Computed values

Crystal & Case & Method & Remark & Lower limit of log10 of the uptake rate on H-terminated Si(110) over that on SiO2 (400 °C) & Lower limit of log10 of the uptake rate on H-terminated Si(110) over that on SiO2 (500 °C) & Lower limit of log10 of the uptake rate on H-terminated Si(110) over that on SiO2 (600 °C) & Upper limit of log10 of the uptake rate on H-terminated Si(110) over that on SiO2 (400 °C) & Upper limit of log10 of the uptake rate on H-terminated Si(110) over that on SiO2 (500 °C) & Upper limit of log10 of the uptake rate on H-terminated Si(110) over that on SiO2 (600 °C) \\
\hline
Si(110), with one H on each top Si atom versus amorphous SiO2 with 4.1 OH per nm² & initial uptake of SiH3Cl with no inhibitor, precursor at 10 Pa & transition-state theory on r2SCAN+rVV10 (no better than guessing on published processes) & this method missed its lab check on sticking probabilities; first steps on ideal surfaces, not a film's selectivity; one patch of a glass that a learned potential made; the limits are for a further step that takes 1 s or no time; the slab has a lower form; this approach missed its lab check on selectivity & -10.1 & -8.7 & -7.6 & -8.6 & -7.4 & -6.5 \\